## Ba2AuO2Br(110) surface (No. 71)
r2SCAN+rVV10 results
surface energy γ: 0.66 J m-2

## NbRuBi(110) surface (No. 216)
r2SCAN+rVV10 results
surface energy γ: 1.91 J m-2

## FeBe3(111) surface (No. 221)
PBE results
surface energy γ: 2.24 J m-2

## Pt(111) surface
r2SCAN results
surface energy γ: 1.68 J m-2
lab value: Pt (Fm-3m): mean surface energy = 2.28 J/m² (at the melting point)

## AcH3(111) surface (No. 225), alternate slab termination
r2SCAN+rVV10 results
remark: may be polar
surface energy γ: 1.28 J m-2

## LiSc2Ru(110) surface (No. 225)
r2SCAN+rVV10 results
surface energy γ: 1.65 J m-2

## GeF2(010) surface (No. 19)
r2SCAN+rVV10 results
surface energy γ: 0.23 J m-2

## KGeSiH(11-20) surface (No. 156)
r2SCAN+rVV10 results
surface energy γ: 0.93 J m-2